amorphous InGaZnO_x (In/Ga/Zn molar ratio 2/1/1), In atom (neighbours O at 2.06, 2.15, 2.21 and 2.27 Å; H at 2.25 Å; nearest metal In at 3.03 Å; 2.02 Å from the defect) with the most spin in its sphere at an O vacancy holding one H (charge 0; as H on metal; the missing O was bonded to 3 In and 1 Zn; nearest metals In at 2.0 Å, In at 2.1 Å, In at 2.4 Å, Zn at 2.5 Å and Zn at 3.5 Å) by DFT-r2SCAN (remark: a learned potential made the glass; it may ionize in a larger cell; this form is never the stable one in HSE06) => net s spin on the atom (in its PAW sphere) 0.071 electrons, net p spin on the atom (in its PAW sphere) 0.051 electrons, net d spin on the atom (in its PAW sphere) 0.008 electrons
amorphous InGaZnO4, In atom (neighbours O at 2.10, 2.16, 2.21 and 2.24 Å; H at 2.16 Å; nearest metal Zn at 2.79 Å; 1.94 Å from the defect) with the most spin in its sphere at an O vacancy holding one H (charge 0; as H on metal; the missing O was bonded to 3 In and 1 Zn; nearest metals Zn at 1.8 Å, In at 1.9 Å, In at 2.3 Å, In at 2.3 Å and Ga at 3.5 Å) by DFT-r2SCAN (remark: a learned potential made the glass; it may ionize in a larger cell; this form is never the stable one in HSE06) => net s spin on the atom (in its PAW sphere) 0.125 electrons, net p spin on the atom (in its PAW sphere) 0.066 electrons, net d spin on the atom (in its PAW sphere) 0.005 electrons
amorphous In-Ga oxide (In:Ga = 1:5), In atom (neighbours O at 2.01, 2.05, 2.12, 2.14 and 2.35 Å; nearest metal Ga at 2.99 Å; 5.05 Å from the defect) at an O vacancy with one H 3.1 Å away (charge 0; as a hydroxyl; the missing O was bonded to 1 In and 2 Ga; the metals nearest to the vacant site are Ga at 1.5 Å, Ga at 1.5 Å, Ga at 3.0 Å, In at 3.0 Å and In at 3.4 Å) by DFT-r2SCAN (remark: a learned potential made the glass; this form is never the stable one in HSE06) => net s spin on the atom (in its PAW sphere) 0.009 electrons, net p spin on the atom (in its PAW sphere) 0.000 electrons, net d spin on the atom (in its PAW sphere) 0.002 electrons
amorphous In-Ga-Zn oxide (In:Ga:Zn = 2:3:1), In atom (neighbours O at 2.11, 2.22, 2.27 and 2.42 Å; nearest metal Zn at 3.22 Å; 2.07 Å from the defect) with the most spin in its sphere at an O vacancy holding one H (charge 0; as H on metal; the missing O was bonded to 1 In, 1 Ga and 1 Zn; nearest metals Ga at 1.9 Å, Zn at 2.0 Å, In at 2.1 Å, In at 3.2 Å and In at 3.2 Å) by HSE06 on r²SCAN geometries (remark: a learned potential made the glass; it may ionize in a larger cell; this form is never the stable one in HSE06) => net s spin on the atom (in its PAW sphere) 0.281 electrons, net p spin on the atom (in its PAW sphere) 0.068 electrons, net d spin on the atom (in its PAW sphere) 0.001 electrons